Simulation summary

Q: What does r²SCAN+rVV10 give for the reaction Ga(CH3)3(g) → Ga(CH3)2* + CH3* (dissociative adsorption; Ga(CH3)2 goes to the N atom and CH3 to the Ga atom) at two bonded surface atoms (bare Ga and bare N) on GaN (10$\bar{1}$0) (clean surface, in-plane strain +1.5%) (slab model with a 1.35 nm² lateral cell)?
A: The formed Ga-N bond length in the final state (FS) is 1.91 Å and the formed C-Ga bond length in the final state (FS) is 1.97 Å.